When dissolved Rh in OsAl [Pm-3m] (rich limits set by the pure elements or spontaneous vacancies, ignoring other compounds) is calculated with RPBE on r2SCAN geometries (remark: the same calculation in r2SCAN missed its lab check; this route is in doubt), the equilibrium activation energy for diffusion by the Al vacancy mechanism, relative to its most stable site (Os-rich limit) is 7.93 eV and the equilibrium activation energy Q for diffusion via Al vacancies in the Al-rich limit, measured from its lowest-energy site is 10.10 eV.

When an In atom (bonded to 1 N at 2.10 Å and 4 O at 2.14 to 2.18 Å; bonded to the added N; 0.1 Å into the amorphous InGaZnO4 from the interface) at an O vacancy with added N (charge 0; spin moment 1 μB; 1.8 Å into the amorphous SiO2 from the interface) in a stack of amorphous SiO2 on amorphous InGaZnO4 (model 2) is calculated with HSE06 ΔSCF (remark: atoms' shifts narrowly missed their lab check; one small model of the interface; the mean of any spin-split line), the In 3d chemical shift relative to the same atom in the absence of the defect is -0.20 eV.

We ran HSE06 on r2SCAN geometries on an O atom (of a hydroxyl; neighbours Ga at 1.96 Å (which has 3 O), Zn at 2.01 Å (5 O), Zn at 2.20 Å (4 O); H at 1.000 Å; 1.0 Å from the defect) at an O vacancy holding two H (charge +2; as one H on metal and a hydroxyl; the missing O was bonded to 2 Ga and 2 Zn; nearest metals Zn at 1.5 Å, Ga at 1.9 Å, Zn at 2.2 Å, Ga at 2.3 Å and Ga at 3.3 Å) in amorphous In-Ga-Zn-O (In:Ga:Zn = 1:3:2) (remark: such values missed their lab check; a learned potential made the glass) and found that its nuclear quadrupole coupling constant C_Q of ¹⁷O is -3.54 MHz and its EFG asymmetry parameter η is 0.85.

We ran r2SCAN on r2SCAN+rVV10 geometries on an F atom (bonded to W; one of 6 alike) of intact adsorbed WF6 on AlN(10-10) with coadsorbed NH2 and H, one on each first-layer Al and N atom, respectively (1.08 nm⁻² coverage) (remark: at best metastable, as a reacted form is lower; a bond of the surface opens) and found that its ground-state QTAIM charge of F is -0.62 e, its q_Bader(F) with the core hole (hole charge included) is 0.04 e, its extra electrons in the adsorbate's Bader volumes with the core hole relative to the ground state (overestimate of charge transfer) is 0.27 and its range of initial-state F 1s core-level shifts among like atoms (max − min) is 0.43 eV.

We ran rev-vdW-DF2 on a bilayer of BiTeCl (Te-Bi-Cl from the bottom) in AbC CbA stacking (stacking notation starts at the bottom, capitals mark anions) (remark: not checked against measurements; sensitive to the choice of valence shells) and found that its total energy relative to the AbC AcB stacking is 84.72 meV per unit cell and its interlayer distance between facing atomic planes is 3.802 Å.

When tungsten at the indium position in IGZO [R3m] (ordered model, q = +2, S = 1/2, without phonon-carrier scattering, n_def = 1×10²⁰ cm⁻³) is calculated with HSE06 (partly with r2SCAN force constants) + T-matrix and Boltzmann transport (remark: the same calculation in r2SCAN missed its lab check on dopants that give free carriers; the defect's scattering is probably a little low; leaves out scattering by the defect's spin or reorientation; the change in the bonds probably reaches beyond the atoms calculated; the real, disordered material conducts heat much less well), the lattice thermal conductivity perpendicular to the c axis at 300 K is 21.3 W/(m K) and the lattice thermal conductivity along the c axis at 300 K is 14.9 W/(m K).

When Hf(NEtMe)4 adsorbed on a free monolayer of WS2 (coverage 0.72 × 10¹⁴ cm⁻², molecular state) is calculated with r2SCAN+rVV10, the q_ads (Bader, net) is 0.03 e and the vacuum energy level shift on adsorption is -0.24 eV.

When the ligand transfer F* + SiHCl(CH3)2 → H* + SiFCl(CH3)2, which hands H to a top In atom (originally bonded to 6 F) on InF3 (01-12) surface (1.17 nm² surface cell) is calculated with r2SCAN+rVV10 (remark: not checked against measurements), the E_ads of the reactant prior to reaction (more negative = stronger binding) is -0.44 eV.

We ran HSE06 on cadmium at the gallium position neighboring cadmium at the gallium position in gallium(III) nitride (charge -1, spin 1/2, about Cs symmetry, nucleus: N with 2 Ga at 1.89 Å and 2 Cd at 2.19 Å, with the most spin) and found that its PAW-sphere p spin population of the atom is 0.409 electrons.

We ran r2SCAN with half a core hole on an O atom (neighbours Zn at 1.92 Å (which has 4 O), Zn at 1.94 Å (5 O), Zn at 1.97 Å (5 O), Zn at 2.01 Å (5 O)) in amorphous In-Ga-Zn-O (In:Ga:Zn = 1:3:6) (no defects, quench #5, broadening = 1 eV, energy calibrated to expt. ZnO peak) (remark: such values missed their lab check; a learned potential made the glass) and found that its rising-edge energy at 0.25 Mb in the O K-edge absorption spectrum is 531.89 eV, its spectral centroid Ec of the oxygen K-edge absorption in the range 528 to 548 eV is 539.30 eV, its oxygen K-edge absorption peak energy (1st of 2 peaks) is 535.0 eV and its absorption peak position E_peak at the O K edge (peak 2 of 2) is 543.5 eV.

We ran r2SCAN+rVV10 on a 2-atom Ta cluster on Ti(0001) (lowest form found, unreacted with the surface) (remark: this method missed its lab check; the slab's magnetism may be an artefact) and found that its Eb/n relative to isolated adatoms (positive = attractive) is 0.38 eV and its reaction energy for cluster(N) → cluster(N−1) + isolated adatom, all adsorbed is 0.75 eV.

When a Si atom (in ClH2Si; bonded to 2 H and Cl, and to F of the surface) of reacted SiH2Cl2 (split into ClFH2Si (with F from the slab, with no bond to the surface) and Cl (on Zn)) on wurtzite ZnO(10-10) bearing 11.9 F per nm² after fluorination (0.75 nm⁻² coverage) is calculated with HSE06 ΔSCF on r2SCAN+rVV10 geometries (remark: its lab check passed, but had no case like this; the surface is metastable, as it has a lower form; other products may be lower), the Si 2p3/2 core-level binding energy (CLBE, from the surface's pre-adsorption vacuum level, aligned to one measured peak) is 109.04 eV.

We ran TASK on H interstitial near the amorphous La2O3/amorphous SiO2 interface (site in a-SiO2 at 3.5 Å from interface no. 2, bound to 1 O in the +1 state and to 1 Si in the -1 state) (remark: one site in one model; shallow levels aren't counted; includes a wider rearrangement of the stack; its depth differs with its charge) and found that its preferred charge state for a Fermi level at the valence band top of amorphous La2O3 is 1 e and its equilibrium defect charge in the n-type limit, EF = EC of amorphous La2O3 is -1 e.

We ran r2SCAN on r2SCAN+rVV10 geometries on an O atom (bonded to C, and to Si of the surface) of intact adsorbed acetylacetone (enol) on non-passivated (11-20) surface of 4H-SiC (0.93 nm⁻² coverage) (remark: at best metastable, as a reacted form is lower) and found that its ground-state QTAIM charge of O is -1.41 e, its q_Bader(O) with the core hole (hole charge included) is -0.82 e and its extra electrons in the adsorbate's Bader volumes with the core hole relative to the ground state (overestimate of charge transfer) is 0.35.

When the recoil ejection of MoBr2 from the surface of initially bare Mo(110), then modified (added Br: 7.2 per nm²) (kick along the outward normal to the group MoBr2 as a whole with ligands that it shared with its neighbours, which has 10 Mo-Mo and 4 Br-Mo bonds to the surface and whose Mo lies 2.08 Å below the highest atom, 0.84 nm² cell at 0 K) is calculated with r2SCAN+rVV10 on r2SCAN geometries (remark: the same calculation in r2SCAN missed its lab check on differences between elements' cohesive energies), the energy required to fully detach neutral MoBr2 without re-optimisation of either fragment is 10.33 eV.

When a pair of neutral Re and Os atoms in vacuum (zero of energy at infinitely separated atoms, lowest electronic state obtained) is calculated with scalar-relativistic MP2 (remark: not checked against measurements; lacks spin-orbit coupling, which matters here; less sure, as one determinant describes the pair poorly; far from CCSD(T), as second order isn't enough), the interaction potential at an internuclear distance of 1.8 Å is -2.689 eV.

When (V_As + F) near the interface of cation-terminated In0.5Ga0.5As(001) with overlying Al2O3 (2.0 Å beneath interface 1 in In0.5Ga0.5As, upper cation-terminated (001) In0.5Ga0.5As–Al2O3 interface) is calculated with HSE06 (remark: one site in one model; includes a wider rearrangement of the stack; not checked against measurements), the fluorine binding energy relative to the interstitial 6.6 Å inside In0.5Ga0.5As, with the Fermi level at the valence band maximum of In0.5Ga0.5As (positive if bound) is 1.76 eV, the binding energy of F (positive for bound) referenced to the F interstitial 6.6 Å deep in In0.5Ga0.5As, EF at midgap of In0.5Ga0.5As is 1.55 eV and the energy to release F into an interstitial site 6.6 Å into In0.5Ga0.5As, Fermi level at the In0.5Ga0.5As conduction-band minimum is 1.55 eV.

When the reaction O-Ti(C5Me5)(OMe)2* + O3 → O-Ti(OMe)2(C5Me5O3)* (oxidant's insertion; following O-H* + Ti(C5Me5)(OMe)3 → O-Ti(C5Me5)(OMe)2* + MeOH; the grafted Ti is bonded to one O of the surface) on SiO2(101) surface (α-cristobalite) bearing 4.9 OH/nm² as single silanols (1.63 nm² surface cell) is calculated with transition-state theory on r2SCAN+rVV10 (remark: not checked against measurements; one determinant describes ozone poorly), the log₁₀ of the first-order rate constant for reaction from the adsorbed state, in s⁻¹, at 300 °C is 9.2 and the log₁₀ of the first-order rate constant for reaction from the adsorbed state, in s⁻¹, at 400 °C is 9.6.

When an O atom (of a hydroxyl; neighbours In at 2.20 Å (which has 6 O), In at 2.22 Å (6 O); H at 0.974 Å; 0.97 Å from the defect) at interstitial H (charge +1; as a hydroxyl; nearest metals Ga at 2.6 Å, In at 2.7 Å, In at 2.7 Å, Zn at 3.2 Å and Ga at 3.2 Å) in amorphous In-Ga-Zn-O (In:Ga:Zn = 2:3:1) (1 eV line broadening, absolute energy scale set by the measured peak of ZnO) is calculated with r2SCAN with a full core hole (remark: not checked against measurements; a learned potential made the glass; includes a lasting rearrangement of the glass), the O K-edge σ_abs at peak 1 of 2 is 1.33 Mb and the oxygen K-edge photoabsorption cross section at peak 2 of 2 is 1.12 Mb.

We ran HSE06 on r2SCAN geometries on a Ga atom (with a share of the trapped electrons; neighbours O at 1.90, 1.90 and 1.94 Å; H at 2.13 Å; nearest metal Ga at 2.41 Å; 1.68 Å from the defect) at an O vacancy holding one H (charge -1; as H on metal; the missing O was bonded to 3 Ga; nearest metals Ga at 1.7 Å, Ga at 1.7 Å, Ga at 2.0 Å, Ga at 3.3 Å and Ga at 3.3 Å) in glassy Ga2O3 (remark: such values missed their lab check; a learned potential made the glass; metals trap two of the electrons) and found that its ⁷¹Ga quadrupolar coupling constant C_Q is -23.5 MHz and its EFG asymmetry parameter η is 0.55.

We ran ωB97M-V/SMD//B3LYP-D4 on cleavage of the Si–O bond in Si(CH3)2(OH)-OSiH3, a molecular model of low-k organosilicate glass, by the H2F3⁻ ion in water (3 additional explicit H₂O, etchant at 1 mol L⁻¹, associative reaction path) (remark: this method missed its lab check) and found that its Gibbs free energy of the reactant complex relative to the separated reactants at 25 °C is 23.3 kJ mol⁻¹, its G(TS1) − G(separated reactants) for Si–F formation at 25 °C is 73.5 kJ mol⁻¹, its Gibbs energy of the addition intermediate at 25 °C measured from the isolated reactants is 63.6 kJ mol⁻¹, its relative Gibbs energy of TS2 (Si-O cleavage and H transfer, 25 °C, separated reactants = 0) is 63.9 kJ mol⁻¹ and its Gibbs free energy of the product complex relative to the separated reactants at 25 °C is 16.6 kJ mol⁻¹.

We ran rev-vdW-DF2 on an ordered monolayer of the phosphonic acid C4H11O3P (R-PO(OH)2 → RPO3H* + H*, R = butyl, H* on a surface anion) on clean rutile TiO2(110) (3.49 molecules/nm², 2 per cell) (remark: this kind of calculation missed its lab check; sensitive to the slab's thickness; protons moved, so the layer isn't quite the equation's product) and found that its film thickness from the topmost atom of the uncoated substrate to the topmost atom of the monolayer, ignoring hydrogen is 5.1 Å.

When a Si vacancy with added 2 H near the interface of HfO2 on Si(001) (3.1 Å into the Si from interface 1, the upper (001) face of Si against HfO2) is calculated with r²SCAN (remark: one site in one model; includes a wider rearrangement of the stack; the carrier is trapped on other atoms nearby; not checked against measurements), the total binding energy with respect to 2 isolated H atoms (positive = stable), with the charge state held at +1 is 5.26 eV.

When Al segregated to the coincidence interface between Cu(111) and W(110) (one impurity atom per 1.11 nm², near-coincidence match of 10:8 surface cells, in-plane rotation 5.3°, misfit accommodated by straining the tungsten -0.3% and -2.3%) is calculated with PBEsol (remark: the same calculation in r2SCAN missed its lab check; an idealized interface, with no sites tried inside the W; the conductor would break within itself first), the ΔW_sep per solute atom (Rice-Wang), solute on the W fracture surface, negative for embrittlement is 0.45 eV.